First-principles data

Within DFT-HSE06, a C_O center in scheelite-type ZrSiO₄ (1 in 16) is found to have a calculated widest gap near the Fermi level of 2.229 eV, a calculated gap between filled and empty levels of 2.229 eV, a net spin moment of the cell of 2 μB and a largest spin moment on one atom of 0.934 μB. Experiment gives undoped ZrSiO4 (amorphous) a band gap of 6.0 eV.

Ba₄Sr₂AlGaO₂ (space group I4/mmm, no. 139) was studied in TPSS (remark: doubtful: it includes the strain energy of another functional's geometry), where its formation energy equals -1.17 eV/atom.

Within DFT-HSE06, CsBr₂ (space group C2/m, no. 12) is found to have a bulk modulus of 8 GPa.

A neutral La vacancy in MgLa3O (space group Pm-3m) (40-atom cell, from the pure elements) was studied in rev-vdW-DF2 (remark: doubtful: it includes the strain energy of another functional's geometry), where its formation energy equals 1.78 eV.

MgAg₂GeSe₄ (100) (space group I4̄, no. 82) (8.9 Å film) was studied in DFT-HSE06, where its calculated smallest direct gap equals 2.063 eV.

A Mo_Nb center (next to 9 Nb and 5 Ta) in Ta₂Nb₅ (space group C2/m, no. 12) (1 in 20) was studied in DFT-r2SCAN, where its substitution energy equals -0.22 eV.

Nb6Mo2CoNi3Cu4 (space group Fmm2) was studied in DFT-HSE06, where its density of states within about 0.4 eV of the Fermi level equals 0.520 states/eV per atom, its spin polarisation near the Fermi level equals -8.97 % and its largest spin moment on one atom equals 1.871 μB.

Al₂Ga₂P₃Sb (space group Cm, no. 8) was studied in DFT-r2SCAN, where its lattice constant a equals 6.894 Å, its lattice constant b equals 3.980 Å, its lattice constant c equals 13.22 Å, its density equals 3.793 g/cm³, its mean distance to the nearest neighbour equals 2.394 Å and its mean distance from Al to its 4 nearest neighbours equals 2.402 Å.

Within DFT-r2SCAN, the (100) surface of Nb2S (space group P4/nmm) (5.0 Å film) is found to have a density of states within about 0.2 eV of the Fermi level of 0.704 states/eV per atom.

Within TM, a neutral v_Au center in AuGeAs₂ (space group I4̄2d, no. 122) (32-atom cell, from the pure elements) (remark: doubtful: it includes the strain energy of another functional's geometry) is found to have a formation energy of 0.71 eV.

Within TM, MgSc2Hf (space group R-3m) (remark: doubtful: it includes the strain energy of another functional's geometry) is found to have a formation energy of 0.02 eV/atom.

Within DD-RSH-CAM, a neutral v_In center in InAlSb₂ (space group P4̄m2, no. 115) (32-atom cell) (remark: doubtful: the k-mesh, or the interpolation on it, may be too coarse) is found to have a net spin moment of the cell of 3 μB and a largest spin moment on one atom of 0.304 μB.

K₂HfPoO₆ (space group Fm3̄m, no. 225) was studied in DFT-r2SCAN, where its calculated widest gap near the Fermi level equals 2.624 eV and its calculated gap between filled and empty levels equals 1.117 eV.

Within DFT-PBEsol, ScHf₂Rh₄Zn (101̄0) (space group R3̄m, no. 166) (5.2 Å film) (remark: doubtful) is found to have a density of states within about 0.2 eV of the Fermi level of 0.596 states/eV per atom.

A neutral v_Te center (site 2 of 7) in CdHg₆Te₇ (space group R3m, no. 160) (42-atom cell) was studied in DFT-HSE06, where its calculated widest gap near the Fermi level equals 0.454 eV and its calculated gap between filled and empty levels equals 0.454 eV.

Sb substituting for P in rock-salt InP (space group Fm-3m) (1 in 16) was studied in DFT-HSE06, where its substitution energy equals 0.47 eV.

Within DFT-PBEsol, a Ga_B center in Mg₂Ir₅B₂As (space group P4/mbm, no. 127) (1 in 12) (remark: doubtful) is found to have a substitution energy of 1.65 eV.

Within DFT-r2SCAN, Ag₂SiSe₃ (010) (space group P2₁/c, no. 14) (3.4 Å film) is found to have an electron affinity of 3.47 eV.

Within DFT-HSE06, a Ge_O center (site 1 of 2) in ZnTa₂O₆ (space group P4₂/mnm, no. 136) (1 in 24) is found to have a calculated widest gap near the Fermi level of 1.933 eV and a calculated gap between filled and empty levels of 1.368 eV. In experiments on undoped ZnTa2O6 (Pbcn), the band gap is 4.36 eV.

Ta3C2 (space group R-3c) was studied in DFT-PBEsol, where its volume equals 12.6 Å³/atom.

GeSi5 (space group P21/m) was studied in DFT (LDA) (remark: doubtful: it includes the strain energy of another functional's geometry), where its formation energy equals 0.01 eV/atom.

IrCoGe₂ (110) (space group Fm3̄m, no. 225) (8.5 Å film) was studied in optB86b-vdW+SOC, where its density of states within about 0.2 eV of the Fermi level equals 0.693 states/eV per atom, its largest spin moment on one atom equals 0.454 μB and its largest orbital moment on one atom, in size equals 0.026 μB.

Na₂Nb₂Se₃S (112̄0) (space group P3m1, no. 156) (8.7 Å film) was studied in DFT-r2SCAN, where its ionization potential equals 4.55 eV.

Within SevenNet-0 (machine-learned potential), P substituting for O (site 1 of 2) in Cu4O3 (space group I41/amd) (1 in 12) is found to have a substitution energy of 2.55 eV.